Simulation summary

According to HISS, a film with its surfaces parallel to the (100) planes of iron digermanide (with a thickness of about 9 Å) has a net magnetization of 0.78 Bohr magnetons per atom. At the DFT (PBEsol) level, a film with its surfaces parallel to the (100) planes of Fe₂Pd₈Ag (~13 Å thick, indexed on the ordered crystal's axes, outermost Fe replaced by Ru) shows a net magnetization of 0.71 Bohr magnetons per atom. According to r2SCAN+D3(BJ), VSn3S3Se5 (Pm) has a net magnetization of 0.08 Bohr magnetons per atom. At the r2SCAN+D3(BJ) level, VPt2SSe5 (Cm) shows a net magnetization of 0.11 Bohr magnetons per atom. According to DFT (LDA), Cu₄PdO₈ (F4̄3m, No. 216) has a net magnetization of 0.00 Bohr magnetons per atom. At the hybrid DFT (HSE06) level, AlB2-type chromium diboride shows a net magnetization of 0.71 Bohr magnetons per atom. At the rev-vdW-DF2+SOC level, Sr₂NiF₆ (P3̄m1, No. 164) shows a net magnetization of 0.22 Bohr magnetons per atom. At the DFT (r2SCAN) level, a (010)-oriented surface of Fe₂HfSi₂ (Pbcm, No. 57) (13.9 Å slab) (remark: doubtful) shows a net magnetization of 0.00 Bohr magnetons per atom. At the vdW-DF2 level, a (110)-oriented surface of TiFeIrGa (F4̄3m, No. 216) (4.2 Å slab) shows a net magnetization of 0.26 Bohr magnetons per atom. At the DFT (r2SCAN) level, a (100)-oriented surface of RbNa₂NiO₂ (I4/mmm, No. 139) (4.6 Å slab) shows a net magnetization of 0.17 Bohr magnetons per atom. According to DFT (PBEsol), YScCr₂O₈ (I4̄m2, No. 119) has a net magnetization of 0.17 Bohr magnetons per atom. At the TM level, a (110)-oriented surface of Heusler TiFe₂Al (8.1 Å slab) (remark: doubtful) shows a net magnetization of 0.44 Bohr magnetons per atom.